When the reaction O-H* + HBpin → O-B(pin)* + H2 (HBpin = pinacolborane) on methylated amorphous SiO2 as a model for SiOCH, with 2.8 Si–CH3 nm⁻² and 1.4 OH nm⁻² (1.45 nm² surface unit cell, gas-phase pressure of 10 Pa) is calculated with transition-state theory on rev-vdW-DF2//r2SCAN+rVV10 (remark: this method missed its lab check on sticking probabilities; one patch of a glass that a learned potential made; the slab may have a lower form), the Arrhenius activation energy of the reaction from the adsorbed state at 250 °C is 1.55 eV, the log10 of the rate constant from the adsorbed state in s⁻¹ at 250 °C is -2.4, the log10(k_−1/s⁻¹) for the reverse step at 250 °C is -11.7 and the log10 of the reactive sticking coefficient at 250 °C is -14.0.